- AsN3Zn2 (Cmc21): hybrid DFT (HSE06) magnetization M 0.00 μ_B/atom
- 2H-MoSe2: rev-vdW-DF2 magnetization M 0.00 μ_B/atom